Task: estimate the HSE06-D3(BJ)//r2SCAN+rVV10 result for the reaction Mo(C6H6)(C6H6·H)* + H2 → MoH(C6H6)(C6H6·H)* + H* (with that H on an atom that held the fragment, and then MoC12H14 leaves to the gas) on amorphous SiO2 with 4.1 OH per nm², carrying the product of O-H* + Mo(C6H6)2 → O-Mo(C6H6)(C6H6·H)* (1.45 nm² surface unit cell) (remark: not checked against measurements; one patch of a glass that a learned potential made; the precursor's own reaction is doubtful; the slab has a lower form).
Answer: ΔE_r for forming the adsorbed products from the non-interacting reactants -0.27 eV, energy of the separated products relative to the separated reactants 1.14 eV and gaseous product desorption energy 1.42 eV

Task: estimate the LAK on r2SCAN geometries result for a Ga atom (bonded to 4 O; 3.31 Å from the defect) at an O vacancy (charge +2; the missing O was bonded to 1 In, 1 Ga and 1 Zn; nearest metals Zn at 2.0 Å, Ga at 2.3 Å, In at 2.5 Å, Ga at 3.1 Å and Ga at 3.3 Å) in InGaZnO₄ (amorphous) (remark: such values missed their lab check; a learned potential made the glass).
Answer: C_Q(⁷¹Ga) -13.6 MHz

Task: estimate the DFT (PBEsol) result for the band of the scissor of NH2 bonded to two Ru (one mode per cell) at the reacting site after the step NH3 → NH2* + H* (NH3 dissociates at a bond to H) on bare Ru(0001) (1.0 nm² cell) (remark: not checked against measurements; the product may have lower forms).
Answer: integrated IR absorption intensity per cell, polarised along the surface normal 33 km/mol

Task: estimate the rev-vdW-DF2 result for the reaction CHCO* → CHC* + O* on W(110).
Answer: length of the breaking C-O bond in the transition state 1.60 Å, rigid-slab imaginary frequency at the first-order saddle point, given as a positive number 352 cm^-1, q_ads(TS), net Bader charge -1.83 e and ΔZPE‡ (forward) -0.06 eV

Task: estimate the DD-PBE0 on HSE06 geometries result for In on Hf's site next to a vacancy of O in monoclinic HfO2 (P21/c) (charge -2, spin 1/2, on the O site with 3 Hf at a mean 2.08 Å, about C1 symmetry, nucleus: In with 3 O at 2.17 to 2.36 Å, part of the defect, 3.06 Å from the atom with the most spin).
Answer: Voronoi spin population of the atom 0.049 electrons

Q: What does r2SCAN + T-matrix and Boltzmann transport give for substitutional P on the In site in bixbyite indium oxide (Ia3̄) (In(C2) site, q = +2, without phonon-carrier scattering, n_def = 1e20 cm⁻³) (remark: this method missed its lab check on dopants that give free carriers)?
A: The average defect scattering rate of 0.5 THz phonons from mass contrast alone is 0.0082 ns⁻¹, the average defect scattering rate of 1 THz phonons from mass contrast alone is 0.12 ns⁻¹, the average defect scattering rate of 1.5 THz phonons from mass contrast alone is 0.58 ns⁻¹, the average defect scattering rate of 2 THz phonons from mass contrast alone is 1.8 ns⁻¹, the average defect scattering rate of 3 THz phonons from mass contrast alone is 8.5 ns⁻¹ and the average defect scattering rate of 4 THz phonons from mass contrast alone is 31 ns⁻¹.

Task: estimate the DFT (PBEsol) result for a free-standing 1 nm thick (111) film of cobalt (Co) (Fm3̄m) (number of atomic layers N = 5) (remark: this method missed its lab check on elements' work functions).
Answer: Φ 5.17 eV

Task: estimate the RPBE//rev-vdW-DF2 result for an adlayer of AlF on Mo(110) (1.12 nm² cell) (remark: not checked against measurements; lies above a mixture of thinner and denser layers in rev-vdW-DF2).
Answer: mean adsorption energy (per adsorbate, negative for favorable adsorption) at a surface density of 3.6 nm⁻² -2.52 eV, mean adsorption energy (per adsorbate, negative for favorable adsorption) at a surface density of 5.3 nm⁻² -2.50 eV, mean adsorption energy (per adsorbate, negative for favorable adsorption) at a surface density of 8.9 nm⁻² -2.53 eV, mean adsorption energy (per adsorbate, negative for favorable adsorption) at a surface density of 11.6 nm⁻² -2.43 eV and mean adsorption energy (per adsorbate, negative for favorable adsorption) at a surface density of 12.5 nm⁻² -2.38 eV

Q: What does hybrid DFT (HSE06) give for a pair made of C in an interstitial position and Ge at a substitutional site in silicon (Si) (charge +1, spin 1/2, about Cs symmetry, nucleus: Si with 1 C at 1.85 Å, 2 Si at 2.34 Å and 1 Ge at 2.50 Å, 1.85 Å from the atom with the most spin) (remark: sensitive to the k-mesh; rough, as it's sensitive to the k-mesh; the isotropic part lacks core polarization)?
A: The Fermi-contact hyperfine coupling a for silicon-29 is 33.3 MHz and the axial component b of the ²⁹Si hyperfine tensor (A∥ = a + 2b) is -0.37 MHz.

Task: estimate the DFT (r2SCAN) result for Al₀.₆₇Sc₀.₃₃N (wurtzite), Gd content 8.33% of cation sites (σ = 0, monodomain, single SQS configuration, Al₂₈Sc₁₆Gd₄N₄₈) (remark: not checked against measurements).
Answer: e33 2.41 C/m², e31 -0.67 C/m², e15 -0.28 C/m² and effective thin-film piezoelectric coefficient e31,f -2.18 C/m²

Task: estimate the ωB97M-V/C-PCM//B3LYP-D4 with no outer waters result for the complexation equilibrium [Zn(C₂O₄)(H₂O)₄](aq) + C₂O₄²⁻(aq) ⇌ [Zn(C₂O₄)₂(H₂O)]²⁻(aq) + 3 H₂O (ligand, in any protonation state: oxalate) (remark: the same calculation in ωB97M-V/SMD missed its lab check).
Answer: log10 of the stability constant at 25 °C 16.6

Task: estimate the r2SCAN+rVV10 result for an unsupported (011) nanosheet comprising 8 cationic layers of m-ZrO₂ (P21/c) (1 HCl(ads) per side per cell, cell area 38 Å²) (remark: not checked against measurements; sensitive to the arrangement of H; the k-mesh can miss a band edge).
Answer: EA (bulk band edge, mean of both faces) 3.86 eV